DFT results

ordered Ta₀.₅Nb₀.₅OI₃ (space group No. 8) by vdW-DF3-opt2 (remark: doubtful) => electron effective mass m* 4.48 m_e
TiTaW₄ (space group No. 65) by LDA (VWN) => calculated energy gap 0.00 eV
HfGe₅N₈ (space group No. 216) by DFT-LDA (remark: doubtful: it includes the strain energy of another functional's geometry) => energy of mixing ΔE_mix (reference states: Ge₃N₄ and Hf₃N₄, both in space group Fd-3m) 87.95 meV atom⁻¹
Nb₂FeNiSn₂ (space group No. 122) by r2SCAN meta-GGA => calculated energy gap 0.54 eV